Computed values

formula	space group	method	remark	formation enthalpy [eV atom⁻¹]	measured
Pb4Sn3S6Se	Cm	HSE06	-	-0.46	-
Al5SeP4	R-3m	r²SCAN	-	-0.47	-
HfMnCoPt	Pmmm	PET-OMat-S (machine-learned potential)	-	-0.52	-
LaBiO3	P-3m1	PBEsol	-	-2.38	-
CdHg4Se3Te2	Cm	r²SCAN+rVV10	-	-0.27	-
MgZn3Se4	P3m1	PET-OMat-S (machine-learned potential)	-	-0.84	-
C6H6ClN	P2_1/m	r²SCAN+D3(BJ)	-	-0.11	-
C16H4Br4N4	P-1	LDA	doubtful: it includes the strain energy of another functional's geometry	0.12	-
Ca2Pd2Ag	C2/c	r²SCAN	-	-0.60	-
Li5HF4	R-3m	LDA	doubtful: it includes the strain energy of another functional's geometry	-2.65	-
Cu2GaAlS2Se2	C2	MACE-MPA-0+D3(BJ) (machine-learned potential)	-	-0.65	-
WTaCo3Ir	R3m	r²SCAN	-	-0.01	-
In2CuTiS4	Amm2	r²SCAN	-	-0.67	-
Ca2Sc3O6	C2/m	MACE-MPA-0 (machine-learned potential)	-	-3.36	-
Y5CoPd4	P4/mmm	PBEsol	-	-0.71	-
Y2Pt2In	P4/mbm	PBEsol+D3(BJ)+SOC	doubtful: it includes the strain energy of another functional's geometry	-1.01	-
CaSn4Se5	R-3m	PBEsol	-	-0.74	-
Co2Ni2GeSi	P4mm	PBEsol	-	-0.31	-
As2Te3	C2/m	RPA@r²SCAN	doubtful: a label or description may not fit the structure that was computed	0.03	As2Te3 (monoclinic, C2/m): formation enthalpy -37.7 kJ/mol (298.15 K)
Ir5Ni3	Cmmm	SevenNet-0 (machine-learned potential)	-	0.03	-
Au4Si	I4/m	PET-OMAD-S (machine-learned potential)	-	0.05	-
NiPt2PdSi4	Pm	LDA	-	-0.66	-
cubic ZrO2	Fm-3m	RPA@r²SCAN	-	-3.65	ZrO2 (phase not stated): formation enthalpy -258.2 kcal/mol, or -3.732 eV/atom (298 K)
BaPdAs	P-6m2	LAK	-	-1.01	-
Ca2CoPtN	P4/mmm	TM	-	-0.57	-
C5As4	R3c	optB88-vdW	-	1.36	-
Ta2V3Rh	R-3m	BLYP	-	-0.24	-
La3B2C2O2	C2/m	r²SCAN	-	-1.55	-
ZnGe3C2	P3m1	PET-MAD-S 1.6 (machine-learned potential)	-	0.78	-
Fe3Ni	P2/m	PBEsol	-	0.04	-
Ta2TiGe3C6	P3m1	PBEsol	-	0.27	-
RuCo6Ni	P4/mmm	SevenNet-0 (machine-learned potential)	-	0.07	-